Simulation summary

PBE+D3(BJ) gives WMo2ReSe8 (tungsten molybdenum rhenium selenide) in P-6m2 (+2% isotropic strain within the (0001) plane) (remark: doubtful: the average over energy may be far from the value at the Fermi level itself, and can even change the other way) a density of states within about 0.4 eV of the Fermi level of 0.265 states/eV per atom.